Ti2AlC MAX phase by r2SCAN + Boltzmann transport with electron-phonon scattering (remark: this method missed its lab check) => ρ_a(295 K), phonon-limited 8.22 uOhm cm, electron-phonon resistivity at 295 K along [001] 32.1 uOhm cm, 295 K lattice-scattering resistivity ρ_ph (harmonic mean over the three principal axes) 10.9 uOhm cm, EMFP at 295 K (ρλ product / phonon-limited resistivity) 15.3 nm
amorphous phase of In-Ga-Zn-O with 4:1:1 cation stoichiometry, O atom (bonded to 4 In; to 3 In without the defect; 2.35 Å from the defect) at interstitial H (charge -1; as a hydroxyl; nearest metals In at 2.4 Å, In at 2.5 Å, In at 2.8 Å, In at 2.9 Å and In at 2.9 Å) by r2SCAN (remark: such values missed their lab check; a learned potential made the glass; it may ionize in a larger cell; metals trap two of the electrons, and in HSE06 such forms are almost never as stable as charge +1; includes a lasting rearrangement of the glass) => NQCC C_Q for ¹⁷O -1.23 MHz, η (EFG) 0.38
otherwise H-terminated Si(110), reaction SiH2Cl* → SiH* + HCl(g) (elimination from an adsorbed fragment; the group's Cl leaves with one of its own H atoms) at two bonded surface atoms (Si-SiH2Cl and Si-H), 1.25 nm² cell by RPBE//r2SCAN+rVV10 (remark: not checked against measurements) => E_a 2.53 eV, barrier for the back reaction of the adsorbed products 0.07 eV, effective energy barrier including the desorption step (largest climb from any state to any later state) 2.53 eV
m-phase ZrO2 (P21/c) containing silicon at 6.25% and titanium at 6.25% of all cations, stress-free, one quasi-random Zr28Si2Ti2O64 cell by r2SCAN+rVV10 (remark: the monoclinic phase is strongly distorted) => mean atomic charge of Si from Bader analysis 3.30 e, mean atomic charge of Zr from Bader analysis 2.68 e, mean atomic charge of Ti from Bader analysis 2.35 e, mean atomic charge of O from Bader analysis -1.35 e
zinc-blende GeSi, substitutional iron impurity at the germanium site (FeGe), ordered model, charge -1, 1 unpaired electron, no free-carrier scattering by HSE06 (partly with r2SCAN force constants) + T-matrix and Boltzmann transport (remark: the same calculation in r2SCAN missed its lab check on dopants that give free carriers; leaves out scattering by the defect's spin or reorientation; rough, as its electronic state depends on the k-points; the real, disordered material conducts heat much less well) => 300 K lattice thermal conductivity at a defect density of 1E17 cm-3 129 W/(m K), κ_L at 300 K with 1 × 10¹⁸ defects/cm³ 113 W/(m K), lattice thermal conductivity κ_l (300 K, 1e19 defects/cm³) 75.5 W/(m K), lattice contribution to the thermal conductivity at 300 K with 1 × 10²⁰ defects per cm³ 30.5 W/(m K), lattice part of the thermal conductivity at 300 K with 1 × 10²¹ defects per cm³ 7.97 W/(m K)
one Al atom on free-standing monolayer h-BN with a four-atom hole (one N and its three neighbours), where it lands by r2SCAN+rVV10 => Bader charge of Al 2.39 e, Hirshfeld atomic spin moment, Al 0.00 μ_B, total spin moment M_tot 1 μ_B, shortest Al-N distance 1.75 Å, shortest Al-B distance 2.24 Å
bare W(110), O atom (in CO; bonded to C, and to W of the surface) of the adsorbed product of the step Ru(dmbd)(CO)3 → Ru(dmbd)(CO)2* + CO* (dmbd = 2,3-dimethylbutadiene), coverage 0.88 per nm² by RPBE ΔSCF on r2SCAN+rVV10 geometries (remark: its lab check passed, but had no case like this; the product may have lower forms) => Fermi-referenced O 1s XPS binding energy calibrated to a single measured peak 531.09 eV
alpha-alumina, substitutional phosphorus impurity at the aluminum site (PAl), charge -1, spin 1/2, about C3 symmetry, nucleus: P with 3 O at 1.88 to 1.90 Å, part of the defect and with the most spin by HSE06 (remark: the isotropic part lacks core polarization) => isotropic component of the phosphorus-31 hyperfine tensor -232 MHz, ³¹P dipolar HFC A_dip (A∥ = A_iso + 2A_dip) 337 MHz
phosphorus impurity at the CSL Σ3 (111)[1-10] symmetric tilt boundary in face-centred cubic iridium, substituting for Ir 2.2 Å from the boundary plane, one solute atom per 0.77 nm² by r2SCAN (remark: this method missed its lab check) => E_seg relative to a substitutional site in bulk Ir (negative if bound) -0.17 eV
amorphous In-Ga oxide (In:Ga = 1:1), In atom (bonded to 6 O; 3.48 Å from the defect) at an O vacancy holding one H (charge +1; as H on metal; the missing O was bonded to 1 In and 2 Ga; nearest metals Ga at 1.8 Å, In at 2.0 Å, Ga at 2.7 Å, Ga at 3.0 Å and In at 3.2 Å) by LAK on r2SCAN geometries (remark: such values missed their lab check, which had only other elements; a learned potential made the glass) => indium-115 quadrupolar coupling C_Q -265 MHz
gas-phase dissociative ionization e⁻ + GaMe(AsH3) → Ga(AsH3)⁺ + CH3 + 2 e⁻ by r2SCAN-D4//ωB97X-D3(BJ) (remark: not checked against measurements) => thermodynamic threshold (T = 0 K) 7.93 eV
o-HfO2:Si (Pca2₁, 6.25% of cations) with the dopants filling successive neighbouring cation planes stacked along [010], stress-free, Hf30Si2O64 cell, uniform polarization reversal with oxygen crossing the cation planes, through Pbcm by HSE06 on r2SCAN+rVV10 geometries (remark: not checked against measurements) => ΔE_sw (switching barrier) 213.1 meV per formula unit
reaction AlCl3(g) + SiH2Cl2(g) → Al(SiHCl2)Cl2(g) + HCl(g) by transition-state theory with Eckart tunneling on PW6B95-D3(BJ)//ωB97X-D3(BJ) (remark: not checked against measurements) => log₁₀ of the second-order rate constant (cm³ molecule⁻¹ s⁻¹) in the infinite-pressure limit at 100 °C -36.3, log₁₀ of the second-order rate constant (cm³ molecule⁻¹ s⁻¹) in the infinite-pressure limit at 200 °C -31.7, log₁₀ of the second-order rate constant (cm³ molecule⁻¹ s⁻¹) in the infinite-pressure limit at 300 °C -28.6, log₁₀ of the second-order rate constant (cm³ molecule⁻¹ s⁻¹) in the infinite-pressure limit at 400 °C -26.5
Mo [Im-3m], cleavage through a sheet of interstitial H in the (100) plane, 10.07 H per nm² or 1 per primitive cell of the plane, neutral cell, cut between atomic planes 1.58 Å apart by RPBE on rescaled r2SCAN geometries (remark: not checked against measurements; may be of another magnetic state; may depend on the slab's thickness) => relaxed work of separation W_sep (both surfaces combined) 4.21 J m-2
N DB with two Si back bonds near the Si2N2O/(001) Si interface, 0.4 Å into the amorphous Si2N2O from interface 1 by HSE06 (remark: one site in one model; the defect moves or rebonds away from this site; this method missed its lab check) => (+1/0) charge transition level above the Si VBM 0.61 eV
InP [F-43m], antiphase boundary on (110), after sliding sideways from the ideal structure, repeated every 29 Å by TASK on r2SCAN geometries (remark: not checked against measurements) => calculated bandgap narrowing 0.541 eV, ΔE_v relative to the perfect crystal 0.503 eV, E_CBM − E_CBM(perfect crystal) -0.038 eV
SiHCl3 adsorbed on amorphous InGaZnO4 with 6.9 OH per nm², coverage 0.86 per nm², reacted: split into SiHCl2 (on O) and Cl (on Ga), 1 Si-Cl bond opened by HSE06-D3//r2SCAN+rVV10 (remark: not checked against measurements; one small patch, and a learned potential made the glass; the surface is metastable, as it has a lower form; other products may be lower) => adsorption energy with surface reaction, referenced to the gas-phase molecule (exothermic negative) -2.18 eV
intermediate in the aqueous cleavage of the Si-C bond of Si(OH)3-CH3 (a cluster model of a low-k organosilicate) by water (helped by NH3), 3 further explicit waters, etchant at 1 mol/L, associative path; at this point: adduct by ωB97M-V/SMD//B3LYP-D4 => Wiberg bond order between the central Si and the leaving C 0.76, net atomic charge of the silicon centre from intrinsic atomic orbitals 1.77 e, intrinsic atomic orbital (IAO) charge of the departing carbon -0.92 e
clean (001)-oriented C54 TiSi2 surface, surface Ti atom (bonded to H and 8 Si, and to C of the adsorbate; level with the adsorbate-free surface's top heavy atom; one of 2 alike) beside intact adsorbed GaEt3, coverage 0.64 per nm² by r2SCAN ΔSCF on r2SCAN+rVV10 geometries (remark: its lab check passed, but had no case like this; the thin slab distorts; the surface is metastable, as it has a lower form; at best metastable, as a reacted form is lower) => Ti 2p3/2 core-level shift with respect to the substrate line 0.47 eV, initial-state term of ΔE_B(Ti 2p3/2) relative to the substrate line 0.86 eV, Ti 2p3/2 final-state shift vs. the substrate line -0.39 eV
Pt(MeCp)Me3 adsorbed on bare MgO(100), coverage 0.71 per nm², intact by HSE06-D3//r2SCAN+rVV10 (remark: not checked against measurements) => ΔE_ads (negative means binding) -1.08 eV
methylated silica glass (SiCOH) with equal numbers of methyl groups and Si atoms (simulation cell Si22C22O33H66), one CO molecule, at one cell's bottleneck, centred 1.5 Å from the nearest atom of the undisturbed glass, closest contact O to H 2.38 Å by r2SCAN+rVV10 (remark: not checked against measurements; the glass is a bond-switching model) => E_TS − E_gas for permeation (TS: highest point of the easiest path through the glass, gas: free-gas reference state) 0.40 eV, bottleneck energy of the easiest diffusion path through the glass, relative to the most stable site 0.60 eV, ZPE correction to the permeation barrier 0.04 eV
H–K pair (neutral atoms, isolated), lowest electronic state found, the interaction energy over the bare nuclei's repulsion by scalar-relativistic r2SCAN (remark: not checked against measurements) => Coulomb screening factor for atoms 0.05 Å apart 0.717, Coulomb screening factor for atoms 0.07 Å apart 0.644, Coulomb screening factor for atoms 0.1 Å apart 0.551, Coulomb screening factor for atoms 0.125 Å apart 0.488, Coulomb screening factor for atoms 0.15 Å apart 0.437, Coulomb screening factor for atoms 0.2 Å apart 0.361
o-ZrO2 (Pca2₁, polar), clamped to the polar phase's (111) plane at -1% biaxial strain, in its own lowest orientation by LDA (remark: not checked against measurements) => min(a_pc, b_pc, c_pc) 5.002 Å, middle pseudocubic lattice parameter 5.010 Å, pseudocubic long-axis length 5.191 Å
beta-silicon nitride [P6_3/m, No. 176], hydrogen–silicon defect pair (H(i)–Si(N)), in its lowest form at each charge by HSE06 (remark: not checked against measurements) => V_rel (q = 0) 15.2 Å3, slope of the defect formation energy versus biaxial strain in the (001) plane (tensile positive) for charge state 0 -342 meV/%, rate of change of the formation energy with uniaxial-stress tensile strain along [100], q = 0, lowest value over orientations -211 meV/%, dE_f/dε for uniaxial stress ∥ [100] (ε > 0 in tension, q = 0, max. over orientations) 34 meV/%